Calculated properties

| compound | case | method | remark | result |
|---|---|---|---|---|
| SiO$_{2}$ in the α-cristobalite phase with 4.9 Cl atoms per nm² on its (101) facet | one impact of a neutral 25 eV Ar atom, normal incidence, b(Cl) = 1.52 Å and b(Si) = 1.48 Å, with Cl 1.5 Å above and Si 0.5 Å below the top, T$_{s}$ = 0 K, taken at maximum projectile force | r2SCAN+rVV10 on r2SCAN geometries | not checked against measurements; one trajectory, not a mean | system potential energy measured from that of the unperturbed target and the free projectile 6.89 eV |
| hydroxylated (001) face of monoclinic-phase HfO$_{2}$ bearing 7.6 bridging OH groups per square nanometer | surface O atom (bonded to 2 Hf, and to Hf of the adsorbate; 0.1 Å below the adsorbate-free surface's top heavy atom; O-Hf 2.15 to 2.21 Å, O-adsorbate Hf 2.00 Å) beside the adsorbed product of the step O-H* + (O)2Hf(NEtMe)2* → (O)3Hf(NEtMe)* + HNEtMe (earlier: Hf(NEtMe)4 binds at O-H and loses NEtMe as HNEtMe, then the grafted group loses NEtMe as HNEtMe to another O-H), adsorbed at a surface density of 0.95 × 10¹⁴ per cm² | PBEsol ΔSCF on r2SCAN+rVV10 geometries | its lab check passed, but had no case like this; the product may have lower forms | O 1s binding energy (referenced to the vacuum level of the adsorbate-free surface, calibrated to one measured line) 535.74 eV; O 1s binding energy shift relative to the substrate peak 0.34 eV |